First-principles data

compound, space group, case, theory, surface energy [J/m²]
InNi2La (11-20), R-3m, film 8.8 angstroms in thickness, GGA-PBEsol, 1.3